Calculated properties

When Ti on Hf's site next to Y on Hf's site in HfZrO4 (Pc) (polar orthorhombic phase, Hf and Zr in alternate (001) planes, charge 0, spin 1/2, about C1 symmetry, nucleus: Zr with 7 O at 2.03 to 2.29 Å, 2.27 Å from the atom with the most spin) is calculated with DD-PBE0 on HSE06 geometries (remark: hardly checked against measurements for such a metal; a lower, rearranged state exists; the isotropic part is numerically unsure by about 3 MHz; the isotropic part lacks core polarization), the ⁹¹Zr Fermi contact term A$_{iso}$ is 4.83 MHz.
We ran HSE06 on Sr on Zr's site next to a vacancy of O in monoclinic ZrO2 (P21/c) (charge +1, spin 1/2, on the O site with 3 Zr at a mean 2.09 Å, about C1 symmetry, nucleus: Zr with 7 O at 2.03 to 2.26 Å, 2.17 Å from the atom with the most spin) (remark: this charge is never the stable one; the isotropic part is numerically unsure by about 3 MHz; the isotropic part lacks core polarization) and found that its ⁹¹Zr Fermi contact term A$_{iso}$ is -1.08 MHz.